With optB88-vdW, we obtain for TiSiC2 in P3m1, No. 156 (uniaxially strained by -3% along [0001]) a calculated lowest direct band-gap energy E_dir of 1.488 eV.
With r2SCAN+rVV10, we obtain for NaSi (sodium silicide) in C2/c, No. 15 a calculated lowest direct band-gap energy E_dir of 1.603 eV.
With r2SCAN+D3(BJ)-ATM, we obtain for wurtzite zinc oxide in P63mc, No. 186 (uniaxially strained by -1% along [1-100]) a calculated lowest direct band-gap energy E_dir of 1.229 eV. As measured, unstrained ZnO (P63mc) has a band gap of 3.3 eV (298 K).
With HSE06@PBE, we obtain for NaLi2F3 in P2/m, No. 10 ((010) biaxial strain, ε∥ = +1%, ε⊥ = 0) a calculated lowest direct band-gap energy E_dir of 9.680 eV.
With rev-vdW-DF2, we obtain for In3GaTe2Se2 in F222 (+2% uniaxial strain along [001]) (remark: doubtful: the gap is so narrow that the bands may be crossed or inverted) a calculated lowest direct band-gap energy E_dir of 0.082 eV.
Calculations on RbY2CuS4 in Cmcm, No. 63 with r2SCAN+rVV10 yield a calculated lowest direct band-gap energy E_dir of 1.268 eV.
With HSE06@PBE, we obtain for NaCl-type gallium nitride a calculated lowest direct band-gap energy E_dir of 3.394 eV. Experimentally, GaN (P63mc) has a band gap of 3.36 eV (bulk).
With HSE06@PBE, we obtain for GeSiO4 in P321 (+2% biaxial strain in the (0001) plane) a calculated lowest direct band-gap energy E_dir of 5.811 eV.
With r²SCAN, we obtain for LaYSc2O6 in P4/mmm a calculated lowest direct band-gap energy E_dir of 3.029 eV.
Calculations on Li8HfO6 in R-3, No. 148 ((0001) plane strained biaxially by +1.6%) with HSE06@PBE yield a calculated lowest direct band-gap energy E_dir of 7.177 eV.
Calculations on Ga3Al4As7 in R3m, No. 160 (R3m configuration, 14% heteroatomic pairs) with HSE06 yield a calculated lowest direct band-gap energy E_dir of 1.631 eV.
With HSE06@PBE, we obtain for ordered Sn0.5Ge0.5Te in R-3m, No. 166 a calculated lowest direct band-gap energy E_dir of 0.410 eV.
With AM05, we obtain for ordered BaZr0.5Ti0.5O3 in Fm-3m, No. 225 (uniaxially strained by -0.5% along [110]) a calculated lowest direct band-gap energy E_dir of 2.279 eV.
Calculations on CsPbI3 in Pm-3m with PBEsol yield a calculated lowest direct band-gap energy E_dir of 1.182 eV.
With PBEsol, we obtain for K3TaO8 in I-42m, No. 121 ((001) plane strained biaxially by +1.5%) a calculated lowest direct band-gap energy E_dir of 3.443 eV.
Calculations on ZnTe in F-43m with B3LYP yield a calculated lowest direct band-gap energy E_dir of 2.189 eV. Experimentally, it has a band gap of 2.25 eV (sphalerite, at Γ).